First-principles data

Within r2SCAN on HSE06 geometries, a Fe interstitial defect in β-silicon nitride (P63/m) (charge 0, spin 1, about S6 symmetry, nucleus: Si with 4 N at 1.73 to 1.75 Å, 2.77 Å from the atom with the most spin, mean of 6 alike) (remark: the isotropic part lacks core polarization) is found to have an isotropic HFCC of ²⁹Si of 2.43 MHz and a silicon-29 dipolar hyperfine coupling constant (A∥ − A_iso)/2 of -0.45 MHz.

An O interstitial defect adjacent to a substitutional S dopant in diamond cubic silicon (Fd-3m) (charge +1, spin 1/2, about C1 symmetry, nucleus: Si with 4 Si at 2.35 to 2.36 Å, 5.75 Å from the atom with the most spin) was studied in PBEsol on HSE06 geometries (remark: the isotropic part lacks core polarization), where its isotropic HFCC of ²⁹Si equals -26.6 MHz and its silicon-29 dipolar hyperfine coupling constant (A∥ − A_iso)/2 equals -1.49 MHz.

F on O's site next to a vacancy of Si in α-quartz SiO2 (P3221) (charge -2, spin 1/2, about C1 symmetry, nucleus: Si with 4 O at 1.58 to 1.66 Å, 3.54 Å from the atom with the most spin) was studied in r2SCAN on HSE06 geometries (remark: HSE06, which gave the structure, may spread the hole too far; the isotropic part lacks core polarization), where its isotropic HFCC of ²⁹Si equals -6.32 MHz and its silicon-29 dipolar hyperfine coupling constant (A∥ − A_iso)/2 equals -4.49 MHz.

Within DD-PBE0 on HSE06 geometries, a F interstitial defect adjacent to O substituting for C in 4H-silicon carbide (4H polytype, charge 0, spin 1/2, on the quasi-cubic site of C, about Cs symmetry, nucleus: Si with 4 C at 1.89 to 1.90 Å, 3.3 Å from the atom with the most spin) (remark: the isotropic part lacks core polarization) is found to have an isotropic HFCC of ²⁹Si of -89.9 MHz and a silicon-29 dipolar hyperfine coupling constant (A∥ − A_iso)/2 of -2.03 MHz.